Simulation summary

Crystal & Symmetry & System & Functional & Remark & Result \\
\hline
triclinic Ta2Mo2Se5Te3 & P1 & neutral Mo monovacancy (VMo) (site 1 of 2), 24-atom supercell & r²SCAN+rVV10 & - & density of states within about 0.4 eV of the Fermi level 0.514 states/eV per atom \\
orthorhombic CsRbMgSn & Amm2 & As substituting for Sn (AsSn) (site 1 of 2), on 1 of 8 sublattice sites & r²SCAN & doubtful & substitution energy -0.76 eV \\
tetragonal RuCuZn2 & P4/mmm & neutral Cu monovacancy (VCu), 32-atom supercell & r²SCAN & - & density of states within about 0.4 eV of the Fermi level 0.387 states/eV per atom \\
tetragonal Co2Al3 & I4/mmm & - & r²SCAN & - & formation energy -0.47 eV/atom \\
tetragonal In5S8 & I-4m2 & neutral S self-interstitial (S_i), in the sulfur-rich limit, using a cell of 26 atoms & BEEF-vdW & doubtful: it includes the strain energy of another functional's geometry & formation energy -0.73 eV \\
Sc2NiAl4Si2 & - & film with its surfaces parallel to the (001) planes, thickness ≈ 9 Å, indices referred to the ordered cell & r²SCAN & - & density of states within about 0.2 eV of the Fermi level 0.621 states/eV per atom \\
monoclinic In2Ga2AlP4Sb & Pm & - & r²SCAN & - & density 4.436 g/cm³; mean distance to the nearest neighbour 2.436 Å; lattice constant a 7.072 Å; lattice constant b 4.065 Å; lattice constant c 16.89 Å; β of the conventional cell 98.30 ° \\
trigonal RbAg3Se2 & P-3m1 & neutral Se self-interstitial (Se_i), 36-atom supercell & r²SCAN & - & largest shift of a host atom 0.193 Å \\
In7PAs6 & P1 & Sb substituting for As (site 2 of 6), 1 in 12 & GGA-PBEsol & - & substitution energy 0.38 eV \\
tetragonal Al2SiSe(110) & I-42d & 6.0-Å-thick slab & DFT-LDA & doubtful & work function 5.14 eV \\
rhombohedral Cd4Se3Te(11-20) & R3m & 10.9-Å-thick slab & HISS & - & theoretical band gap 2.23 eV \\
tetragonal YAu2Al2 & I4/mmm & - & r²SCAN & - & density of states within about 0.4 eV of the Fermi level 0.457 states/eV per atom \\
trigonal Ta2WCo9(0001) & P-3m1 & 6.2-Å-thick slab & GGA-PBEsol & - & mean distance to the nearest neighbour 2.481 Å; distance between the film's outermost nuclei 4.065 Å; shortest distance between two atoms 2.476 Å \\
orthorhombic CuGe3As4 & Pmn2_1 & Sb substituting for As (SbAs) (site 1 of 3), on 1 of 16 sublattice sites & PET-MAD-S 1.6 (machine-learned potential) & doubtful: it relaxed to a cell whose proportions differ from the given one's by over 8% & substitution energy 0.32 eV \\
tetragonal dinickel boride & I4/mcm & - & HISS & - & density of states within about 0.4 eV of the Fermi level 0.348 states/eV per atom \\
orthorhombic Pt5Cu2Ga & Pbam & Ag substituting for Cu (AgCu), on 1 of 8 sublattice sites & HSE & - & density of states within about 0.4 eV of the Fermi level 0.405 states/eV per atom \\
titanium mononitride & - & La substituting for Ti (LaTi), on 1 of 27 sublattice sites & HSE & - & substitution energy 4.71 eV \\
In5GaP5As & Pmm2 & neutral P interstitial, 24-atom cell, from the pure elements & r²SCAN+D3(BJ) & doubtful: it includes the strain energy of another functional's geometry & formation energy 2.86 eV \\
monoclinic SrB2S4 & P2/m & O substituting for S (OS) (site 2 of 2), on 1 of 16 sublattice sites & HSE & - & substitution energy -2.34 eV \\
trigonal SrCaAu2Zn2(11-20) & P-3m1 & 11.3-Å-thick slab & HSE12s & doubtful: it includes the strain energy of another functional's geometry & surface energy 0.78 J/m2 \\
orthorhombic NaHCN2 & Pbcm & - & HSE & - & theoretical widest gap near the Fermi level 5.429 eV; theoretical gap between filled and empty levels 5.429 eV \\
Cd8S4SeTe3 & Pm & O substituting for S (site 2 of 4), 1 in 8 & r²SCAN+D4 & - & substitution energy 0.03 eV \\
Hf2NbC3 & P-3m1 & Ti substituting for Nb, 1 in 4 & BEEF-vdW & - & density of states within about 0.4 eV of the Fermi level 0.240 states/eV per atom \\
tetragonal YZrBi & I4/mmm & - & GGA-PBEsol & - & elastic constant C33 154.9 GPa; elastic constant C44 39.79 GPa; Poisson's ratio (Hill average) 0.289; longitudinal speed of sound in a polycrystal 3.969 km/s; transverse speed of sound in a polycrystal 2.161 km/s; elastic Debye temperature 243.7 K \\
monoclinic Zr2AuAl2 & C2/m & Ag substituting for Au (AgAu), on 1 of 6 sublattice sites & r²SCAN+D3(BJ)-ATM & - & substitution energy 1.23 eV \\
orthorhombic CaAuAl2 & Cmcm & - & HSEsol & - & density of states within about 0.2 eV of the Fermi level 0.251 states/eV per atom \\
triclinic Cd2SnPbP3Sb & P1 & - & revTPSS & doubtful: it includes the strain energy of another functional's geometry & formation energy 0.10 eV/atom \\
WMoGe4 & P4/mmm & (110) surface, 7.0 Å film & HSEsol & - & work function 4.51 eV \\
tetragonal ScTiNi2Pd4 & P-4m2 & - & GGA-PBEsol & - & density of states within about 0.4 eV of the Fermi level 0.685 states/eV per atom; energy of mixing from ScTiPd6 and ScTiNi6 in the P4/mmm structure 23.16 meV/atom \\
gadolinium(III) oxide & - & film with its surfaces parallel to the (11-20) planes, ~7 Å thick, outermost Gd replaced by Ga & HSE & - & net magnetic moment 1.40 μB/atom \\
trigonal SrMnTeO6 & P312 & neutral Kr at an interstitial site (Kr_i), 27-atom supercell & r²SCAN & - & net spin moment of the cell 9 μB; largest spin moment on one atom 2.681 μB \\
trigonal Zr2TaC2N & P3m1 & B substituting for C (BC) (next to 3 Ta and 3 Zr), on 1 of 8 sublattice sites & HSE & - & density of states within about 0.4 eV of the Fermi level 0.210 states/eV per atom \\